InMe2(OiPr) adsorbed on α-cristobalite SiO2(101) with 4.9 single silanols per nm², coverage 0.61 per nm², intact by r2SCAN+rVV10 (remark: at best metastable, as a reacted form is lower in r2SCAN+rVV10) => d_min(In_ads-O_surf) 2.37 Å, minimum H-bond length, surface O-H···O (H···acceptor distance) 1.55 Å, maximum adsorption-induced In–O bond length change 0.140 Å, maximum adsorption-induced C–O bond length change 0.030 Å
In(NMe2)3 adsorbed on hydroxylated wurtzite ZnO(10-10), with 3.0 terminal OH, 3.0 bridging OH and 3.0 H2O per nm², coverage 0.75 per nm², intact by r2SCAN+rVV10 (remark: at best metastable, as a reacted form is lower in r2SCAN+rVV10; a bond of the surface opens) => d_min(In_ads-O_surf) 2.15 Å, shortest H-bond distance r(H···N), surface O-H donor 1.71 Å, maximum adsorption-induced In–N bond length change 0.086 Å, maximum adsorption-induced C–N bond length change 0.011 Å